DFT results

compound  symmetry  functional  volume [Å³ per atom]
MgNdOP  R-3m  PBEsol  18.3